Simulation summary

compound	symmetry	case	theory	result
Fe2YGe2	I4/mmm	As-for-Ge substitution, 25% As	PBEsol+DMFT	largest lasting moment of a d shell in the paramagnet 0.394 μB; largest instantaneous moment of a d shell 1.765 μB
RhIr5Hf6	P-1	-	PBEsol+DMFT	largest lasting moment of a d shell in the paramagnet 0.050 μB; largest instantaneous moment of a d shell 1.211 μB
CuNi2Te6	C2/m	-	PBEsol+DMFT	largest lasting moment of a d shell in the paramagnet 0.063 μB; largest instantaneous moment of a d shell 1.005 μB; mass enhancement of the quasiparticles 1.073
Ga2CuInO4	P-1	Br-for-O substitution (site 2 of 4), 1 in 16	PBEsol+DMFT	largest lasting moment of a d shell in the paramagnet 0.011 μB; largest instantaneous moment of a d shell 0.345 μB
Rh6MnTa	P4/mmm	-	PBEsol+DMFT	largest lasting moment of a d shell in the paramagnet 3.653 μB; largest instantaneous moment of a d shell 3.818 μB
FeNi4Al	C2/m	-	PBEsol+DMFT	largest lasting moment of a d shell in the paramagnet 2.123 μB; largest instantaneous moment of a d shell 2.519 μB
CoIrGe2	Fm-3m	-	PBEsol+DMFT	largest lasting moment of a d shell in the paramagnet 0.893 μB; largest instantaneous moment of a d shell 1.540 μB
AgCoTi4	P4/mmm	(110)-oriented surface, 8.3 Å film	PBEsol+DMFT	largest lasting moment of a d shell in the paramagnet 0.907 μB; largest instantaneous moment of a d shell 1.862 μB; mass enhancement of the quasiparticles 1.687
Ga3Co2La3	C2/m	(010)-oriented surface, 6.5 Å film	PBEsol+DMFT	largest lasting moment of a d shell in the paramagnet 0.137 μB; largest instantaneous moment of a d shell 1.403 μB; mass enhancement of the quasiparticles 1.111
Ta2NbVN4	Pmm2	O substituting for N (next to 1 Nb, 3 Ta and 2 V), 1 in 16	PBEsol+DMFT	largest lasting moment of a d shell in the paramagnet 0.113 μB; largest instantaneous moment of a d shell 1.692 μB
2H-copper(I) aluminate	P63/mmc	Rh-for-Cu substitution, 12.5% Rh	PBEsol+DMFT	largest lasting moment of a d shell in the paramagnet 1.086 μB; largest instantaneous moment of a d shell 1.455 μB
CdFe2Mn	P4/mmm	-	PBEsol+DMFT	largest lasting moment of a d shell in the paramagnet 3.511 μB; largest instantaneous moment of a d shell 3.656 μB